First-principles data

transition-state theory on rev-vdW-DF2//r²SCAN+rVV10 gives the reaction GeH3SiH3(g) → GeH3* + SiH3* (dissociative adsorption) at neighbouring atoms of two dimers in one row (bare Si and bare Si) on otherwise hydrogen-terminated Si(001) 2x1 surface (2.36 nm² simulation cell) (remark: r2SCAN+rVV10 missed its lab check on barriers) a base-10 logarithm of the rate constant (s⁻¹) at 800 °C, with the adsorbed state as the initial state of 11.1 and a base-10 logarithm of the rate constant (s⁻¹) at 1000 °C, with the adsorbed state as the initial state of 11.2.
transition-state theory on r²SCAN+rVV10 gives the reaction CH3* + H* → CH4(g) (recombinative desorption) at two top atoms that face each other across a trough (Ge-CH3 and Ge-H) on otherwise hydrogen-covered germanium (110) surface (1.36 nm² simulation cell) (remark: this method missed its lab check on barriers; a state with two lone dangling bonds may have a lower, spin-polarized form) a log10 k (s⁻¹) for barrier crossing from the initial state of the path, 300 °C of -5.2, a log10 k (s⁻¹) for barrier crossing from the initial state of the path, 400 °C of -2.4 and a log10 k (s⁻¹) for barrier crossing from the initial state of the path, 500 °C of -0.4.
transition-state theory on r²SCAN+rVV10 gives the reaction O-H* + CoCp(CO)2 → O-Co(CO)2* + CpH (first ligand exchange) on α-cristobalite SiO2(101) with 4.9 single silanols per nm² (1.63 nm² cell) (remark: this method missed its lab check on barriers; a spin crossing wasn't calculated; the products lie above the transition state) a base-10 logarithm of the rate constant (s⁻¹) at 100 °C, with the adsorbed state as the initial state of -11.9, a base-10 logarithm of the rate constant (s⁻¹) at 200 °C, with the adsorbed state as the initial state of -6.8, a base-10 logarithm of the rate constant (s⁻¹) at 300 °C, with the adsorbed state as the initial state of -3.5 and a base-10 logarithm of the rate constant (s⁻¹) at 400 °C, with the adsorbed state as the initial state of -1.1.
transition-state theory on HSE06-D3(BJ)//r²SCAN+rVV10 gives the reaction N-H* + Al(NMe2)3 → N-Al(NMe2)2* + HNMe2 (first ligand exchange) on β-Si₃N₄(0001) functionalized with 6.0 NH₂ and 6.0 NH per square nanometer (computational cell spanning 1.50 nm^2) (remark: r2SCAN+rVV10 missed its lab check on barriers; the products lie above the transition state) a log_10 k(100 °C) for barrier crossing by the adsorbed reactant (k in s⁻¹) of 5.4, a log_10 k(200 °C) for barrier crossing by the adsorbed reactant (k in s⁻¹) of 6.8, a log_10 k(300 °C) for barrier crossing by the adsorbed reactant (k in s⁻¹) of 7.8 and a log_10 k(400 °C) for barrier crossing by the adsorbed reactant (k in s⁻¹) of 8.5.